* bare TiN(100) versus amorphous SiO2 with 4.1 OH per nm², initial uptake of tricarbonyl(trimethylenemethane)ruthenium after the inhibitor pyrrole (100 Pa; a full layer wherever it stays), precursor at 10 Pa: transition-state theory on rev-vdW-DF2//r2SCAN+rVV10 (no better than guessing on published processes) (remark: this method missed its lab check on sticking probabilities; first steps on ideal surfaces, not a film's selectivity; one patch of a glass that a learned potential made; the limits are for a further step that takes 1 s or no time; the reference surface relaxed to a lower form; the slab has a lower form; this approach missed its lab check on selectivity; uptake on SiO2 is rough; uptake on TiN(100) is rough) lower-bound log₁₀ uptake-rate ratio, TiN(100)/SiO₂, at 150 °C -18.3, lower-bound log₁₀ uptake-rate ratio, TiN(100)/SiO₂, at 250 °C -15.6, lower-bound log₁₀ uptake-rate ratio, TiN(100)/SiO₂, at 350 °C -13.2, log10(r_TiN(100)/r_SiO₂) upper bound (150 °C) -12.4, log10(r_TiN(100)/r_SiO₂) upper bound (250 °C) -8.0, log10(r_TiN(100)/r_SiO₂) upper bound (350 °C) -4.8